Simulation summary

1. monoclinic ZrO2 [P21/c], Ca on Zr's site next to Cl on O's site, charge -2, spin 1/2, on the O site with 3 Zr at a mean 2.09 Å, about C1 symmetry, nucleus: Zr with 7 O at 2.06 to 2.29 Å, 5.56 Å from the atom with the most spin: r²SCAN on HSE06 geometries (remark: hardly checked against measurements for such a metal; the orbital term is left out, and may be large; the isotropic part lacks core polarization; in a test radical the isotropic part was over 25% off the all-electron value) Zr-91 spin-dipolar hyperfine constant A_dip (A∥ = A_iso + 2A_dip) 0.37 MHz